Computed values

BaBeSbH (P3m1, #156) was studied in DFT-PBE, where its heat of formation equals -0.62 eV per atom.
Within r2SCAN+U, BaGdMoO4 (Cmcm, #63) is found to have a heat of formation of -2.96 eV per atom.
Within DFT-r2SCAN, OsSi2P4 (Pmn21) is found to have a heat of formation of -0.29 eV per atom.
Within DFT-r2SCAN, HfNiSn half-Heusler is found to have a density of 10.53 g/cm3, an E_compound − E_competing phases of -199 meV/atom and a cohesive energy per atom of 5.44 eV per atom. As measured, it has a density of 10.5 g/cm³ (AgAsMg type, powder, X-ray density).
CsAuF2 (I4/mcm) was studied in DFT-r2SCAN, where its net spin moment equals 0.00 μB/atom.
K2CuP2O7 (P-42_1m, #113) was studied in r2SCAN+rVV10, where its net spin moment equals 0.00 μB/atom.
ClF5 (I4, #79) was studied in DFT-r2SCAN, where its heat of formation equals -0.66 eV per atom.
Tl2PbTeBr2 (P3m1, #156) was studied in DFT-r2SCAN, where its density equals 6.82 g/cm3 and its cohesive energy per atom equals 2.78 eV per atom.